First-principles data

Crystal; Symmetry; System; Functional; Remark; Average phonon-defect scattering rate at 0.5 THz [ns⁻¹]; Average phonon-defect scattering rate at 1 THz [ns⁻¹]; Average phonon-defect scattering rate at 1.5 THz [ns⁻¹]; Average phonon-defect scattering rate at 2 THz [ns⁻¹]; Average phonon-defect scattering rate at 3 THz [ns⁻¹]; Average phonon-defect scattering rate at 4 THz [ns⁻¹]
GaInZnO4; #160; indium-site boron (B_In), charge state +3, 1 unpaired e⁻, B relaxed off-site, ordered model, free-carrier scattering excluded, Nd = 1×10²⁰ cm⁻³; HSE06 (partly with r2SCAN force constants) + T-matrix and Boltzmann transport; "the same calculation in r2SCAN missed its lab check on dopants that give free carriers; the defect's scattering is probably a little low; leaves out scattering by the defect's spin or reorientation; the real, disordered material conducts heat much less well"; 0.20; 3.3; 16; 53; 120; 150